## clean TiN(100), reaction RuCpEt(CO)2 → Ru(C5H5)Et(CO)* + CO* (RuCpEt(CO)2 = dicarbonyl(cyclopentadienyl)(ethyl)ruthenium) at a full inhibitor layer of acetylacetone (enol) (bound by Hacac → C5H7O2* + ½ H2; 3.4 per nm²), less one molecule per cell,, 1.78 nm² supercell
r²SCAN+rVV10 results
remark: an unconfirmed saddle
reacting Ru···C separation at the transition state: 2.57 angstrom
reacting C···Ti separation at the transition state: 2.25 angstrom

## bare Cu(111) surface, reaction Ru(tmm)(CO)3 → Ru(tmm)(CO)2* + CO* (Ru(tmm)(CO)3 = tricarbonyl(trimethylenemethane)ruthenium) at a full inhibitor layer of butanoic acid (bound by nPrCOOH → C4H7O2* + ½ H2; 6.1 per nm²), 1.48 nm² supercell
r²SCAN+rVV10 results
remark: a surface atom is drawn up, over an unknown barrier; an unconfirmed saddle; the inhibitors move aside, over an unknown barrier
reacting Ru···C separation at the transition state: 2.69 angstrom
reacting C···Cu separation at the transition state: 1.82 angstrom